Simulation summary

[r2SCAN+rVV10] bare TiN(100), dicarbonyl(cyclopentadienyl)(ethyl)ruthenium adsorbed on a full inhibitor layer of butanethiol (bound by BuSH → C4H9S* + ½ H2; 5.6 per nm²), less one molecule per cell,, 1.78 nm² cell (remark: its electronic state is in doubt; the reference layer relaxed to a lower form): minimum interatomic distance between Ru of the adsorbed molecule and H of the inhibitor layer = 3.01 Å, precursor Ru height above the top non-hydrogen atom of the undisturbed layer = 2.7 Å, q_Bader of the adsorbed molecule = 0.01 e
[optB88-vdW//r2SCAN+rVV10] amorphous SiO2 with 4.1 OH/nm², reaction CoCp(CO)2 → Co(C5H5)(CO)* + CO (CoCp(CO)2 = dicarbonyl(cyclopentadienyl)cobalt) at a full inhibitor layer of bis(dimethylamino)dimethylsilane (bound by SiMe2(NMe2)2 + H* → SiC4H12N* + C2H7N; 2.1 per nm²), 1.45 nm² surface unit cell (remark: not checked against measurements; one patch of a glass that a learned potential made; the slab has a lower form): reaction energy with the products still adsorbed, referenced to the separated reactants = 1.23 eV, reaction energy between isolated reactants and isolated products = 1.47 eV
[r2SCAN+rVV10] clean amorphous HfO2, reaction [C6H5N]H* + Hf(NMe2)4 → [C6H5N]Hf(NMe2)3* + HNMe2 (Hf(NMe2)4 = tetrakis(dimethylamido)hafnium) at a full inhibitor layer of aniline (bound by aniline → C6H6N* + H*; 1.7 per nm²), less one molecule per cell,, 1.19 nm² surface unit cell (remark: not checked against measurements; one patch of a glass that a learned potential made; the reference layer relaxed to a lower form): ΔE‡ relative to the separated reactants = -1.92 eV, activation energy from the adsorbed state = 1.30 eV, reaction energy with the products still adsorbed, referenced to the separated reactants = -2.79 eV, reaction energy between isolated reactants and isolated products = -2.05 eV
[transition-state theory on rev-vdW-DF2//r2SCAN+rVV10] pristine Ru(0001), reaction Ru(tmm)(CO)3 → Ru(tmm)(CO)2* + CO* (Ru(tmm)(CO)3 = tricarbonyl(trimethylenemethane)ruthenium) at a full inhibitor layer of butyl(dimethylamino)dimethylsilane (bound by SiMe2(nBu)(NMe2) → SiC8H20N* + ½ H2; 1.9 per nm²), less one molecule per cell,, 1.57 nm² surface unit cell, gas-phase pressure of 10 Pa (remark: not checked against measurements; the product can fall back, so it assumes a further step that takes 1 s; with estimated vibrations): log10 of the net turnover frequency in s⁻¹ at 150 °C, neglecting competing reactions = -1.1, log10 of the net turnover frequency in s⁻¹ at 250 °C, neglecting competing reactions = -0.9, log10 of the net turnover frequency in s⁻¹ at 350 °C, neglecting competing reactions = -0.8
[transition-state theory on r2SCAN+rVV10] pristine W(110), reaction SiH2I2 → SiH2I* + I* at a full inhibitor layer of aniline (bound by aniline → C6H6N* + ½ H2; 2.7 per nm²), less one molecule per cell,, 1.48 nm² surface unit cell, gas-phase pressure of 10 Pa (remark: not checked against measurements; an upper limit; its electronic state is in doubt; with estimated vibrations): log10 of the net turnover frequency in s⁻¹ at 250 °C, neglecting competing reactions = 4.1, log10 of the net turnover frequency in s⁻¹ at 400 °C, neglecting competing reactions = 4.1, log10 of the net turnover frequency in s⁻¹ at 550 °C, neglecting competing reactions = 4.0
[transition-state theory on r2SCAN+rVV10] pristine Cu(110), reaction MoO2Cl2 → MoO2Cl* + Cl* at a full inhibitor layer of aniline (bound by aniline → C6H6N* + ½ H2; 3.7 per nm²), less one molecule per cell,, 1.08 nm² surface unit cell, gas-phase pressure of 10 Pa (remark: not checked against measurements; an upper limit; with estimated vibrations): log10 of the reactive sticking coefficient at 400 °C = 0.0